Calculated properties

free-standing (111) slab of polar orthorhombic (Pca21) Hf0.5Zr0.5O2 with 5 cation layers, polarization along c, alternating Hf/Zr cation planes, 45 Å² surface cell with 1 O added per face in a peroxo configuration; PBEsol on r2SCAN+rVV10 geometries (remark: not checked against measurements; it may have no barrier to the lower form; only metastable); E_vac at the face with positive polarisation charge referenced to E_vac at the face with negative polarisation charge -1.72 eV